Computed values

Sc3ZnAl2 (P4/mmm); r2SCAN+rVV10; volume 19 Å³/atom
TaAs2 (I4/mmm); HSE06 hybrid DFT; calculated band gap 0.0 eV